{"formula": "Sr2IrGaO6", "sg": "C2/m", "xc": "r2SCAN meta-GGA", "average distance between Sr and its 12 nearest neighbours [Å]": 2.777}